* Ca2CdSn in Fm-3m: HSE calculated VBM–CBM gap 0.00 eV
* C2Sb2O6S2 in C2/c, 6 GPa: HSE06+D3(BJ) calculated VBM–CBM gap 2.49 eV
* C14H16N2O6 in P-1, 4 GPa: PBEsol+D3(BJ) calculated VBM–CBM gap 1.56 eV
* Hf2TiZr3Ge4 in Amm2: r²SCAN calculated VBM–CBM gap 0.00 eV
* C4Br2F6Te in C2/c, 3 GPa: CAM-B3LYP+SOC calculated VBM–CBM gap 6.12 eV
* ZnPd4Sr2Si3 in P-4m2: GGA-PBEsol calculated VBM–CBM gap 0.00 eV
* MgS in Cmcm: rev-vdW-DF2 calculated VBM–CBM gap 2.85 eV
* ZnZrO3 in R3c, on the lattice of ZnTiO3: r²SCAN calculated VBM–CBM gap 4.65 eV
* InAl3STe5 in Cm, at 1.5 GPa: HSE calculated VBM–CBM gap 1.18 eV
* C18H12N2S2 in P-1, at 8 GPa: rVV10 calculated VBM–CBM gap 0.00 eV
* NiCoPd2Sb8 in P-1, (001)-plane biaxial strain: -0.75%: HSE calculated VBM–CBM gap 0.00 eV
* Mg2Hf2Sc in I4/mmm: N12-SX calculated VBM–CBM gap 0.00 eV